{"formula": "4H-silicon carbide", "sg": "P6_3mc, hexagonal", "case": "Au_C defect, 4H, hex. C site, net charge +1, 1E+20 defects/cc, excl. free-carrier scattering", "xc": "HSE06 (partly with r2SCAN force constants) + T-matrix and Boltzmann transport", "remark": "the same calculation in r2SCAN missed its lab check on dopants that give free carriers; from a small supercell, whose images affect the defect strongly", "mean phonon-defect scattering rate from the mass change alone (2 THz) [ns⁻¹]": 5.2, "mean phonon-defect scattering rate from the mass change alone (3 THz) [ns⁻¹]": 70, "mean phonon-defect scattering rate from the mass change alone (4 THz) [ns⁻¹]": 840, "mean phonon-defect scattering rate from the mass change alone (6 THz) [ns⁻¹]": 130, "mean phonon-defect scattering rate from the mass change alone (8 THz) [ns⁻¹]": 63, "mean phonon-defect scattering rate from the mass change alone (12 THz) [ns⁻¹]": 80}
{"formula": "β-gallium oxide", "case": "La_Ga defect, octahedral Ga site, neutral charge state, defect concentration 1 × 10²⁰ cm⁻³", "xc": "r2SCAN + T-matrix and Boltzmann transport", "remark": "this method missed its lab check", "mean phonon-defect scattering rate from the mass change alone (1.5 THz) [ns⁻¹]": 0.54, "mean phonon-defect scattering rate from the mass change alone (2 THz) [ns⁻¹]": 2.5, "mean phonon-defect scattering rate from the mass change alone (3 THz) [ns⁻¹]": 27, "mean phonon-defect scattering rate from the mass change alone (4 THz) [ns⁻¹]": 39, "mean phonon-defect scattering rate from the mass change alone (6 THz) [ns⁻¹]": 20}